Formula, System, Method, Remark, Hill bulk modulus [GPa], Hill shear modulus [GPa]
"cerium-doped Hf0.5Zr0.5O2 in the polar Pca2_1 phase, Ce on 12.5% of cation sites", "cell and ions relaxed to zero stress, single Hf14Zr14Ce4O64 SQS cell", PBEsol, not checked against measurements, 210, 98
Si-doped polar orthorhombic (Pca2_1) HfO2 with Si on 6.25% of the cation sites and uncompensated vacancies on 1.56% of the O sites, "cell and ions relaxed to zero stress, single Hf30Si2O63 SQS cell", HSE06, not checked against measurements, 185, 91
"tetragonal (P42/nmc) HfO2 with Al on 6.25% of the cation sites and compensating vacancies on 1.56% of the O sites, with the dopants filling adjacent cation planes in turn, normal to the polar phase's c axis", "stress-free, Hf30Al2O63 cell", r²SCAN+rVV10, "not checked against measurements; the tetragonal cell is distorted, and is tetragonal only on average", 223, 81
monoclinic (P21/c) Hf0.5Zr0.5O2 with Ti on 18.8% of the cation sites, "stress-free, one quasi-random Hf13Zr13Ti6O64 cell", r²SCAN+rVV10, not checked against measurements, 170, 90
"Sc/Ta co-substituted Pca2₁ Hf0.5Zr0.5O2 (Sc on 6.25% of cation sites, Ta on 6.25% of cation sites)", "cell and ions relaxed to zero stress, single Hf14Zr14Sc2Ta2O64 SQS cell", PBEsol, not checked against measurements, 210, 107
polar orthorhombic HfO2 (space group 29) with cation-site Ba at 3.12% and compensating O vacancies on 1.56% of the O sublattice, "cell and ions relaxed to zero stress, single Hf31BaO63 SQS cell", LDA, not checked against measurements, 220, 112
polar orthorhombic HfO2 (space group 29) with cation-site Sc at 12.5% and compensating O vacancies on 3.12% of the O sublattice, "cell and ions relaxed to zero stress, single Hf28Sc4O62 SQS cell", PBEsol, not checked against measurements, 210, 98
polar orthorhombic HfO2 (space group 29) with cation-site Pb at 6.25% and compensating O vacancies on 3.12% of the O sublattice, "cell and ions relaxed to zero stress, single Hf30Pb2O62 SQS cell", HSE06, not checked against measurements, 187, 103
polar Pca2₁ phase of HfO2 with 12.5 cat.% Sc and F on 6.25% of anion sites, "cell and ions relaxed to zero stress, single Hf28Sc4O60F4 SQS cell", r2SCAN, not checked against measurements, 210, 111
"polar orthorhombic (Pca21) HfO2 with Al on 6.25% of the cation sites, Ce on 3.12% of the cation sites and compensating vacancies on 1.56% of the O sites", "stress-free, one quasi-random Hf29Al2CeO63 cell", PBEsol, not checked against measurements, 204, 95
polar orthorhombic (Pca21) HfO2 with C on 6.25% of the cation sites, "stress-free, one quasi-random Hf30C2O64 cell", r²SCAN+rVV10, not checked against measurements, 211, 104
polar orthorhombic Hf0.5Zr0.5O2 (space group 29) with cation-site Tb at 12.5% and compensating O vacancies on 3.12% of the O sublattice, "cell and ions relaxed to zero stress, single Hf14Zr14Tb4O62 SQS cell", LDA, not checked against measurements, 222, 90
"polar orthorhombic (Pca21) HfO2 with Sc on 6.25% of the cation sites, compensating vacancies on 1.56% of the O sites and uncompensated vacancies on 1.56% of the O sites", "stress-free, one quasi-random Hf30Sc2O62 cell", r2SCAN, not checked against measurements, 215, 109
polar orthorhombic Hf0.5Zr0.5O2 (space group 29) with cation-site Sm at 18.8% and compensating O vacancies on 4.69% of the O sublattice, "cell and ions relaxed to zero stress, single Hf13Zr13Sm6O61 SQS cell", PBEsol, not checked against measurements; the polar phase is strongly distorted; a more distorted form of the stress-free polar phase is lower, 192, 78
polar orthorhombic HfO2 (space group 29) with cation-site Er at 18.8% and compensating O vacancies on 4.69% of the O sublattice, "cell and ions relaxed to zero stress, single Hf26Er6O61 SQS cell", PBEsol, not checked against measurements; the polar phase is strongly distorted, 200, 85
polar orthorhombic (Pca21) Hf0.75Zr0.25O2 with uncompensated vacancies on 4.69% of the O sites, "stress-free, one quasi-random Hf24Zr8O61 cell", HSE06, not checked against measurements, 210, 111
polar orthorhombic (Pca21) ZrO2 with In on 12.5% of the cation sites and Ta on 12.5% of the cation sites, "stress-free, one quasi-random Zr24In4Ta4O64 cell", PBEsol, not checked against measurements, 188, 96
monoclinic (P21/c) Hf0.5Zr0.5O2 with Pb on 6.25% of the cation sites and compensating vacancies on 3.12% of the O sites, "stress-free, one quasi-random Hf15Zr15Pb2O62 cell", r²SCAN+rVV10, not checked against measurements, 153, 90
"Gd/Nb co-substituted Pca2₁ ZrO2 (Gd on 12.5% of cation sites, Nb on 12.5% of cation sites)", "cell and ions relaxed to zero stress, single Zr24Gd4Nb4O64 SQS cell", r2SCAN, "not checked against measurements; uncertain, as one strain is very soft", 150, 88
polar orthorhombic (Pca21) ZrO2 with Y on 6.25% of the cation sites and F on 3.12% of the anion sites, "stress-free, one quasi-random Zr30Y2O62F2 cell", r²SCAN+rVV10, not checked against measurements, 206, 105
monoclinic (P21/c) Hf0.5Zr0.5O2 with Ba on 9.38% of the cation sites and compensating vacancies on 4.69% of the O sites, "stress-free, one quasi-random Zr15Hf14Ba3O61 cell", r²SCAN+rVV10, not checked against measurements, 165, 78
polar orthorhombic (Pca21) ZrO2 with Y on 12.5% of the cation sites and Nb on 12.5% of the cation sites, "stress-free, one quasi-random Zr24Y4Nb4O64 cell", PBEsol, not checked against measurements, 187, 95
polar orthorhombic Hf0.5Zr0.5O2 (space group 29) with cation-site Ni at 9.38% and compensating O vacancies on 4.69% of the O sublattice, "cell and ions relaxed to zero stress, single Zr15Hf14Ni3O61 SQS cell", r²SCAN+rVV10, not checked against measurements, 199, 87
polar orthorhombic (Pca21) ZrO2 with Ba on 6.25% of the cation sites and W on 6.25% of the cation sites, "stress-free, one quasi-random Zr28Ba2W2O64 cell", LDA, "not checked against measurements; uncertain, as one strain is very soft", 199, 89